crystal & space group & system & functional & remark & maximum spin magnetic moment on a single atom [μ_B] \\
\hline
orthorhombic MnNiGe & Pnma & (010) surface, 3.6 Å film & DFT (PBEsol) & - & 3.468 \\
monoclinic NpSeO$_5$ & #11 & sheet, 2 layers & TM & - & 1.103 \\
monoclinic Cs$_4$IrO$_4$(010) & #12 & 13.3 Å film & DFT (PBEsol) & - & 1.069 \\
Ca$_2$VO$_4$ & - & (010) film, about 14 Å thick (on the ordered crystal's own axes) & HSE06 hybrid DFT & - & 0.855 \\
monoclinic CaP$_2$N$_4$ & #9 & molybdenum replacing phosphorus (site 2 of 2), 1 in 8 & DFT (PBEsol) & doubtful: two programs disagree under PBEsol & 0.419 \\
rhombohedral RbTbS$_2$ & #166 & - & HSE06 hybrid DFT & - & 5.898 \\
rhombohedral LaFe$_3$B$_4$O$_{12}$ & #155 & - & PBEsol+U & not the ground state & 4.329 \\
rhombohedral RbZn$_2$BO$_3$Br$_2$ & #155 & gallium replacing zinc, 1 in 8 & r2SCAN meta-GGA & doubtful: the result may have an error that comes from the set-up or the analysis & 0.203 \\
Cs2NpBr6 & Fm-3m & - & HLE17 & doubtful: the cells may be in different spin or electronic states, so their differences needn't come from the stated change & 3.659 \\
monoclinic iron(II) fluoride(110) & #12 & 9.2 Å film & r2SCAN meta-GGA & not the ground state & 3.791 \\
rhombohedral LiFeTi$_2$O$_6$ & #146 & - & WC & not the ground state & 3.908 \\
orthorhombic MoInO$_4$(010) & #65 & 13.6 Å film & HISS & doubtful: the run may have ended in a false, metastable or unconverged electronic or spin state & 0.734 \\
orthorhombic vanadium monoselenide & #63 & - & r2SCAN+D3(BJ) & - & 2.515 \\
V$_2$CdBr$_6$ & - & sheet & HLE17 & - & 2.825 \\
NiBi$_2$F$_8$ & - & sheet & DFT (PBEsol) & - & 1.662 \\
trigonal KGeVCl$_6$(11$\bar{2}$0) & #149 & 6.5 Å film & r2SCAN meta-GGA & doubtful: the result may have an error that comes from the set-up or the analysis & 1.760 \\
rhombohedral GdInS$_2$ & #166 & - & DFT (PBEsol) & - & 6.771 \\
tetragonal Mn$_2$GeSe$_4$(101) & #121 & 15.2 Å film & HSE06 hybrid DFT & not the ground state & 4.513 \\
cubic Ba$_2$PoMnO$_6$(110) & #225 & 8.7 Å film & HSE12 & not the ground state & 3.555 \\
tetragonal Mn$_2$Ge(001) & #139 & 12.3 Å film & HSE06 hybrid DFT & - & 4.338 \\
rhombohedral MnB$_2$TiO$_6$ & #148 & - & PBEsol+U & - & 4.667 \\
MnGe$_4$Se$_5$ & - & (100) film, about 9 Å thick & r2SCAN meta-GGA & - & 4.383 \\
β-Al2TiO5 & Cmcm & Mo substituting for Ti, 1 in 6 & DD-r2SCANH & doubtful: differences from other cells or methods may come from unequal k-meshes, smearings or other settings & 1.197 \\
tetragonal Cs$_2$CuMnCl$_6$ & #139 & - & r2SCAN meta-GGA & - & 4.223 \\